Q: What does HSE06 give for Al2CO (space group P-4m2, no. 115)?
A: The computed smallest direct gap is 2.33 eV and the computed band-gap energy (incl. SOC) is 1.94 eV.

Task: estimate the HSE06 result for ZrY2Se5 (space group Pnma, no. 62).
Answer: computed smallest direct gap 1.63 eV and computed band-gap energy (incl. SOC) 1.55 eV

Q: What does HSE06 give for wolframite-type TaScO4?
A: The computed smallest direct gap is 5.83 eV, the computed band-gap energy (incl. SOC) is 5.82 eV and the computed minimum direct band gap with spin-orbit coupling is 5.82 eV.

Task: estimate the HSE06 result for AuBiF8 (space group P21/m, no. 11).
Answer: computed smallest direct gap 2.70 eV, computed band-gap energy (incl. SOC) 2.74 eV and computed minimum direct band gap with spin-orbit coupling 2.76 eV

Task: estimate the HSE06 result for HfSc2CaO6 (space group R3, no. 146).
Answer: computed smallest direct gap 6.41 eV, computed band-gap energy (incl. SOC) 6.31 eV and computed minimum direct band gap with spin-orbit coupling 6.39 eV

Task: estimate the HSE06 result for Pb2O3 (space group P21/c).
Answer: computed smallest direct gap 2.17 eV, computed band-gap energy (incl. SOC) 1.97 eV and computed minimum direct band gap with spin-orbit coupling 2.14 eV

Task: estimate the HSE06 result for LaPb2KBr8 (space group P2/m, no. 10).
Answer: computed smallest direct gap 3.89 eV, computed band-gap energy (incl. SOC) 3.28 eV and computed minimum direct band gap with spin-orbit coupling 3.28 eV

Task: estimate the HSE06 result for Al2SrSiO6 (space group C2/c, no. 15).
Answer: computed smallest direct gap 5.81 eV and computed band-gap energy (incl. SOC) 5.67 eV

Q: What does HSE06 give for C4H22Cl3O10Pr (space group P-1, no. 2) (remark: 4f levels left out)?
A: The computed smallest direct gap is 6.82 eV.

Q: What does HSE06 give for PtMgSr3O6 (space group R-3c, no. 167)?
A: The computed smallest direct gap is 4.51 eV, the computed band-gap energy (incl. SOC) is 4.43 eV and the computed minimum direct band gap with spin-orbit coupling is 4.44 eV.

Q: What does r2SCAN+rVV10 give for C3H6BiN9O (space group P21/c)?
A: The computed smallest direct gap is 3.11 eV and the computed band-gap energy (incl. SOC) is 2.46 eV.

Task: estimate the HSE06 result for C12H12BiBr3N2 (space group P-1, no. 2).
Answer: computed smallest direct gap 3.94 eV, computed band-gap energy (incl. SOC) 3.48 eV and computed minimum direct band gap with spin-orbit coupling 3.50 eV

Q: What does HSE06 give for TaMnBa2O6 (space group Pnma, no. 62)?
A: The computed smallest direct gap is 3.01 eV and the computed band-gap energy (incl. SOC) is 2.75 eV.

Q: What does HSE06 give for Cs2TcI5Br (space group I4mm)?
A: The computed smallest direct gap is 1.85 eV.

Q: What does HSE06 give for Li2Cu2PoO6 (space group C2/m)?
A: The computed smallest direct gap is 2.29 eV and the computed band-gap energy (incl. SOC) is 2.28 eV.

Q: What does HSE06 give for UScS4 (space group C2/m, no. 12)?
A: The computed smallest direct gap is 2.06 eV.